Simulation summary

PBE0-D3(BJ) gives gaseous PH2(SH) a P-H bond length (central atom to ligand) of 1.419 Å, a P-S bond length (central atom to ligand) of 2.118 Å, an IAO net atomic charge on the central phosphorus atom of 0.12 e and a q(P) of the central atom from Bader analysis of 1.38 e.

ωB97X-D3(BJ) predicts that gaseous PH2Me (name: methylphosphine) has a distance between the central P atom and a coordinating H atom of 1.416 Å, a P–C distance of 1.850 Å, an angle between the P–C and P–H bonds of 98 degrees and an angle between two P–H bonds of 94 degrees.

PBE0-D3(BJ) predicts that gaseous PH2Br has a P-H bond length (central atom to ligand) of 1.420 Å, a P-Br bond length (central atom to ligand) of 2.231 Å, an IAO net atomic charge on the central phosphorus atom of 0.19 e and a q(P) of the central atom from Bader analysis of 1.39 e.

PBE0-D3(BJ) predicts that gaseous PH2(iPr) has a P-H bond length (central atom to ligand) of 1.421 Å, a P-C bond length (central atom to ligand) of 1.862 Å, an IAO net atomic charge on the central phosphorus atom of 0.15 e and a q(P) of the central atom from Bader analysis of 1.45 e.

ωB97X-D3(BJ) gives gaseous PH2(OSiMe3) (name: (trimethylsiloxy)phosphine) a distance between the central P atom and a coordinating H atom of 1.429 Å, a P–O distance of 1.631 Å, an angle between two P–H bonds of 92 degrees and an angle between the P–H and P–O bonds of 101 degrees.

PBE0-D3(BJ) gives gaseous PH2(iBu) a P-H bond length (central atom to ligand) of 1.419 Å, a P-C bond length (central atom to ligand) of 1.851 Å, an IAO net atomic charge on the central phosphorus atom of 0.17 e and a q(P) of the central atom from Bader analysis of 1.49 e.

ωB97X-D3(BJ) gives gaseous PHMe2⁺ (doublet, cation of: dimethylphosphine) a distance between the central P atom and a coordinating H atom of 1.403 Å, a distance between the central P atom and a coordinating C atom of 1.788 Å, an angle between two P–C bonds of 116 degrees and an angle between the P–C and P–H bonds of 111 degrees.